First-principles data

CaPb2I6 (C2/m); r2SCAN+rVV10; formation energy: -1.38 eV/atom
CuSTl (P4/nmm); HSE06; calculated bandgap energy: 0.66 eV